At the PBEsol level, InGaSb2 [Pmmn] shows a volume of 30 Å^3/atom. At the GW (G0W0@PBE) level, caesium calcium hydride [Pm-3m, #221] (under biaxial strain of +1% in the (111) plane) shows a calculated lowest direct bandgap of 5.351 eV. At the vdW-DF-cx level, Sr3RbAsSe2 [P4/mmm, #123] (under biaxial strain of -1% in the (001) plane) shows a volume of 35 Å^3/atom. At the GFN1-xTB (tight binding) level, ordered Ga1.5Al0.5O3 [Cm, #8] (ε_[010] = +2%, uniaxial) shows an energy relative to the unstrained structure of 1.776 meV/atom and an applied uniaxial stress (σ > 0 for tension) of 2.499 GPa.